Task: estimate the HSEsol result for GeSnO3 in #221.
Answer: computed minimum direct band gap 3.469 eV and median photon energy of the optical transitions 5.671 eV

Q: What does HSE give for PbCaGe2O6 in #225?
A: The computed minimum direct band gap is 2.240 eV.

Task: estimate the r²SCAN result for ordered Si0.25Ge0.75 in #122.
Answer: computed minimum direct band gap 0.914 eV

Task: estimate the DD-r²SCANH result for C2H6O2S in #63.
Answer: computed minimum direct band gap 10.57 eV